DFT results

r2SCAN+rVV10 run on RbAuBr2Cl (I4/mmm) finished: volume = 31 Å³/atom
r2SCAN+rVV10 run on Be1 Cs2 Hf1 Se4 (Fddd, orthorhombic) finished: volume = 34 Å³/atom
DFT (r2SCAN) run on Ge1 In1 V6 (Pm-3, cubic) finished: mean Bader basin volume (V) = 12.9 Å³, mean Bader basin volume (In) = 21.1 Å³, mean Bader basin volume (Ge) = 20.1 Å³
DFT (r2SCAN) run on Au1 Ga1 U1 (P6_3/mmc, hexagonal) finished: interband ε2 (0.5 eV) = 56, interband ε2 (0.75 eV) = 56, interband ε2 (1 eV) = 47, interband ε2 (1.25 eV) = 42, interband ε2 (1.5 eV) = 36, interband ε2 (2 eV) = 30